{"compound": "monoclinic Mo4Rh8Co3Ni", "space_group": "Cm, #8", "method": "DFT-HSE06", "density of states N(E) averaged over approximately EF ± 0.4 eV [states/eV per atom]": 0.455, "spin polarisation of the electronic states near the Fermi level [%]": 14.74, "highest spin magnetic moment among all atomic sites [Bohr magnetons]": 2.205}
{"compound": "Sn2F3Cl", "space_group": "P213", "method": "DFT-r2SCAN", "unit-cell edge length a [Å]": 7.828}
{"compound": "monoclinic Ni6CuAl5", "space_group": "C2/m, #12", "method": "TM", "density of states N(E) averaged over approximately EF ± 0.4 eV [states/eV per atom]": 0.532}
{"compound": "MgZnTe2", "system": "(110) film, ~11 Å thick", "method": "HISS", "EA [eV]": 3.22}
{"compound": "tetragonal SrLa2Bi9", "space_group": "P4/mmm, #123", "system": "point defect La_i^{0}, supercell of 24 atoms", "method": "HISS", "remark": "doubtful", "density of states N(E) averaged over approximately EF ± 0.4 eV [states/eV per atom]": 0.372}
{"compound": "tetragonal Cs3CdBr5", "space_group": "I4/mcm, #140", "system": "point defect Al_Cd, 1/4 substitution", "method": "TM", "total spin magnetic moment of the cell [Bohr magnetons]": 1, "highest spin magnetic moment among all atomic sites [Bohr magnetons]": 0.272}
{"compound": "(100)-oriented tetragonal Sr3BiS4 surface", "space_group": "I4/mmm, #139", "system": "12.0 Å thick layer", "method": "DFT-r2SCAN", "vacuum work function [eV]": 3.27}
{"compound": "hexagonal Hg3AsS4Br", "space_group": "P63mc, #186", "system": "point defect Bi_Hg, 1/12 substitution", "method": "DFT-HSE06", "remark": "doubtful: it includes the strain energy of another functional's geometry", "substitution energy [eV]": 1.60}
{"compound": "rhombohedral Pb8SSe3Te4", "space_group": "R-3m, #166", "system": "point defect Sb_Se, 1/6 substitution", "method": "BLYP", "remark": "doubtful: it includes the strain energy of another functional's geometry", "substitution energy [eV]": 2.01}
{"compound": "tetragonal RhSn2", "space_group": "I4/mcm, #140", "system": "point defect As_Sn, 1/16 substitution", "method": "r²SCAN+rVV10", "substitution energy [eV]": 0.51}
{"compound": "tetragonal HfZrO4 (HZO)", "space_group": "I41md, #109", "system": "point defect Ti_Hf, 1/4 substitution", "method": "DFT-HSE06", "calculated widest DOS gap near the Fermi level EF [eV]": 5.346, "calculated energy gap between occupied and unoccupied states [eV]": 5.346}
{"compound": "monoclinic MgCd4Zn3S8", "space_group": "Pm, #6", "system": "point defect Hg_Cd (site 3 of 4), 1/8 substitution", "method": "RS-DDH", "calculated widest DOS gap near the Fermi level EF [eV]": 2.533, "calculated energy gap between occupied and unoccupied states [eV]": 2.533}
{"compound": "Ag4ZnCdAl2Te8", "space_group": "C2", "method": "DFT (LDA)", "remark": "doubtful: it includes the strain energy of another functional's geometry", "E_form [eV per atom]": -0.11}
{"compound": "tetragonal K2AuBr4", "space_group": "P4/mmm, #123", "method": "DFT-PBEsol", "elastic constant C33 [GPa]": 20.33, "elastic constant C44 [GPa]": 5.95, "Poisson's ratio (Voigt–Reuss–Hill average)": 0.277, "isotropic aggregate VP [km/s]": 2.261, "polycrystalline shear wave velocity [km/s]": 1.256, "Debye temperature derived from elastic moduli [K]": 129.6}
{"compound": "trigonal MgZn2SeTe2", "space_group": "P3m1, #156", "method": "DFT-r2SCAN", "unit-cell edge length a [Å]": 4.289, "unit-cell parameter c [Å]": 10.58}
{"compound": "monoclinic Sr2IrGa2", "space_group": "C2/m, #12", "method": "PET-OMat-S (machine-learned potential)", "frequency of the lowest Γ-point optical mode (negative values denote imaginary frequencies) [1/cm]": 48.11}